Calculated properties

- Ti6PtPd intermetallic (space group P4/mmm, #123): GGA-PBEsol (remark: doubtful: it includes the strain energy of another functional's geometry) heat of formation -0.35 eV per atom